* SnC2Si5 (P-42m, No. 111): HSEsol calculated E_g 0.00 eV
* Ni4ZnO5 (C2/m, No. 12), (100) face, 12.8 Å thick: HISS (remark: not the ground state) magnetic moment per atom 0.67 Bohr magnetons per atom